{"formula": "Hf3SiC", "sg": "Cmcm", "xc": "DFT-r2SCAN", "density of states within about 0.4 eV of the Fermi level [states/eV per atom]": 0.479}
{"formula": "manganese titanium chromium telluride (Mn₂TiCrTe₆)", "sg": "R3, #146", "xc": "DFT (LDA)", "density of states within about 0.4 eV of the Fermi level [states/eV per atom]": 0.779, "spin polarisation near the Fermi level [%]": -1.17, "largest spin moment on one atom [μB]": 2.934}
{"formula": "Y6Se2S3", "sg": "C2/m", "case": "Hf substituting for Y (next to 6 S), 1 in 18", "xc": "DFT-r2SCAN", "density of states within about 0.4 eV of the Fermi level [states/eV per atom]": 0.595}
{"formula": "Zr₂NiAu₃Al₂ intermetallic", "sg": "P3m1, #156", "case": "neutral carbon in an interstitial position, 32-site supercell", "xc": "DFT-PBEsol", "density of states within about 0.4 eV of the Fermi level [states/eV per atom]": 0.415}